trimethylsilylated α-cristobalite SiO₂(101) (2.4 OSiMe3/nm², 2.4 OH/nm²), surface O atom (bonded to H and Si, and to Al of the adsorbate; 3.3 Å below the adsorbate-free surface's top heavy atom) beside intact adsorbed AlCl3, coverage 0.61 per nm²; PBEsol ΔSCF on r²SCAN+rVV10 geometries (remark: its lab check passed, but had no case like this; one of several forms of this termination); O 1s binding energy (referenced to the vacuum level of the adsorbate-free surface, calibrated to one measured line) 539.52 eV; O 1s binding energy shift relative to the substrate peak 2.29 eV